Calculated properties

DFT-HSE06 run on Nb2CoAl4 (Cm), no spin finished: electronic DOS in a window of about ±0.4 eV centered on the Fermi energy = 0.387 states/eV per atom
DFT-r2SCAN run on Pd8Cu3 (No. 12) finished: electronic DOS in a window of about ±0.4 eV centered on the Fermi energy = 1.184 states/eV per atom
DFT (LDA) run on C9H7Bi3 (No. 2) finished: electronic DOS in a window of about ±0.4 eV centered on the Fermi energy = 0.135 states/eV per atom
optPBE-vdW run on Ta6VFe (No. 65) finished: electronic DOS in a window of about ±0.4 eV centered on the Fermi energy = 1.024 states/eV per atom, electron spin polarization in an energy window around E_F = 0.75 %, maximum local spin moment = 0.342 μB
DFT (LDA) run on WSb2 (Pnnm) finished: electronic DOS in a window of about ±0.4 eV centered on the Fermi energy = 0.759 states/eV per atom
BLYP run on Zr4GaB (No. 124) finished: electronic DOS in a window of about ±0.4 eV centered on the Fermi energy = 1.093 states/eV per atom
DFT (LDA) run on Mo3RuIrPt (Amm2), +2.4% uniaxial strain along [001], other dimensions held finished: electronic DOS in a window of about ±0.4 eV centered on the Fermi energy = 0.825 states/eV per atom
DFT-PBEsol run on Pd5PtSn8 (No. 10), shear strain of +2.4% between the [001] and [010] directions finished: electronic DOS in a window of about ±0.4 eV centered on the Fermi energy = 0.355 states/eV per atom, elastic strain energy = 1.577 meV/atom, stress in shear = 1.029 GPa
DFT-PBEsol run on Mn4Co8ZnIn3 (No. 221), under biaxial strain of +1% in the (110) plane, other dimensions fixed finished: electronic DOS in a window of about ±0.4 eV centered on the Fermi energy = 1.057 states/eV per atom, electron spin polarization in an energy window around E_F = 19.64 %, maximum local spin moment = 3.228 μB, elastic strain energy = 3.387 meV/atom, average in-plane stress (σ_xx + σ_yy)/2 (tensile > 0) = 4.144 GPa
DFT-r2SCAN run on Chevrel-phase NpMo6Se8 (R-3), +1.5% biaxial strain in the (0001) plane, other dimensions held finished: electronic DOS in a window of about ±0.4 eV centered on the Fermi energy = 0.402 states/eV per atom, electron spin polarization in an energy window around E_F = 19.70 %, maximum local spin moment = 3.695 μB
DFT-PBEsol run on D022 VPt3 (No. 139), opposite spins on successive (101) layers finished: electronic DOS in a window of about ±0.4 eV centered on the Fermi energy = 1.009 states/eV per atom, maximum local spin moment = 0.000 μB, total energy referenced to the ferromagnetically initialised calculation = 3.22 meV per V atom [measured: VPt3 (phase not stated): ordered moment = 1 μB (for V, 1.7 K, atomically ordered)]
r2SCAN+SOC run on Zr6FeCd5 (No. 71), at a pressure of 4 GPa finished: electronic DOS in a window of about ±0.4 eV centered on the Fermi energy = 0.657 states/eV per atom